DFT results

crystal; space group; case; functional; remark; result
ZrAuSn2; P4/mmm; -; TPSS; -; energy of formation -0.42 eV/atom
Cu3AsSe3S; R3m; at 4 GPa; LDA; -; density of states within about 0.2 eV of the Fermi level 0.325 states/eV per atom
GaInS2; R3m; -; r²SCAN; -; energy of formation -0.54 eV/atom
CoPt8; I4/mmm; at 5 GPa; r²SCAN; doubtful: two programs disagree under PBEsol; net moment 0.45 μB/atom
Ga2AlPSb2; Imm2; -; WC; -; lowest optical phonon at the zone centre (negative if imaginary) 54.93 cm⁻¹
Mg2Ge2PSb3; C2; -; r2SCAN+D3(BJ); -; volume 28.3 Å³/atom
ScTiNbAu; P4mm; -; r²SCAN; without LO-TO splitting; top optical phonon 253 cm-1
AlIn3P2AsSb; P1; -; HSE06; -; "density 4.848 g/cm³; mean distance to the nearest neighbour 2.497 Å; lattice constant a 6.007 Å; lattice constant b 6.012 Å; lattice constant c 7.307 Å; mean distance from In to its 4 nearest neighbours 2.644 Å"